## Cu, film with its surfaces parallel to the (001) planes, slab thickness of about 11 Å
WC results
density of states within about 0.2 eV of the Fermi level: 0.339 states/eV per atom